Formula & Functional & μ$_h$ (p = 10¹⁹ cm⁻³, 300 K, AMSET) [cm2/V·s] & Polar optical phonon scattering rate of holes in the pure crystal at 300 K [per ps] & Fraction of hole scattering due to polar phonons in the pure crystal at 300 K [%] \\
\hline
wurtzite-stannite Cu$_2$MgS$_4$Si & AMSET (r²SCAN's bands fitted to HSE06's, with spin-orbit coupling) & 21 & 40.3 & 91 \\